HSE06 + SOC run on InO8P2Ta (space group C2/m), hole transport finished: Seebeck coefficient S at T = 600 K and doping concentration 1e+18 cm⁻³ = 787 uV/K, Seebeck coefficient S at T = 600 K and doping concentration 1e+19 cm⁻³ = 588 uV/K, Seebeck coefficient S at T = 600 K and doping concentration 1e+20 cm⁻³ = 390 uV/K, Seebeck coefficient S at T = 600 K and doping concentration 1e+21 cm⁻³ = 190 uV/K
r²SCAN+U run on InO8P2V (space group C2/m) finished: average on-site IFC (In) = 251 N/m, average on-site IFC (V) = 329 N/m, average on-site IFC (P) = 986 N/m, average on-site IFC (O) = 349 N/m
HSE06 + SOC run on aluminum vanadate (space group C2221), electron carriers finished: maximum S²σ/τ at 300 K = 18 ×10¹⁰ W/(m K² s), maximum S²σ/τ at 600 K = 27 ×10¹⁰ W/(m K² s), maximum S²σ/τ at 900 K = 28 ×10¹⁰ W/(m K² s)
r²SCAN+rVV10 run on P4Si2Sr3 (space group C2/c), absolute temperature 300 K finished: frequency below which phonons contribute 50% of κL = 46 cm^-1, frequency below which phonons contribute 90% of κL = 115 cm^-1